Pt_i in 4H-SiC (4H polytype, charge -1, spin 1/2, about C1 symmetry, nucleus: Si with 2 C at 1.81 to 1.85 Å, 1 Pt at 2.13 Å and 2 Si at 2.54 to 2.57 Å, with the most spin) was studied in DD-PBE0 on HSE06 geometries (remark: the isotropic part lacks core polarization), where its A_iso(²⁹Si) equals -315 MHz and its b(²⁹Si) (A∥ = a + 2b) equals -41.1 MHz. A nearest-neighbor Cr_i–Zn_Si pair in c-Si (charge +1, spin 3/2, about C3v symmetry, nucleus: Si with 3 Si at 2.36 Å, 1 Zn at 2.55 Å and 1 Cr at 2.61 Å, 2.61 Å from the atom with the most spin, mean of 3 alike) was studied in PBEsol on HSE06 geometries (remark: may be spin-contaminated; the isotropic part lacks core polarization), where its A_iso(²⁹Si) equals 14.1 MHz and its b(²⁹Si) (A∥ = a + 2b) equals 3.28 MHz.